Calculations on Ru₂Cu₇ [No. 71] with PBEsol yield a heat of formation of 0.08 eV per atom.